[r2SCAN meta-GGA] Ni2 Ru1 Ta1 [P4/mmm, no. 123]: tantalum 5d density of states at the Fermi energy per eV per tantalum atom = 0.19, nickel 3d density of states at the Fermi energy per eV per nickel atom = 0.79, ruthenium 4d density of states at the Fermi energy per eV per ruthenium atom = 0.64
[r2SCAN+U] Li3V2O4F2 [P21/m]: average QTAIM atomic volume of Li = 3.0 Å^3, average QTAIM atomic volume of V = 7.4 Å^3, average QTAIM atomic volume of O = 14.0 Å^3, average QTAIM atomic volume of F = 17.0 Å^3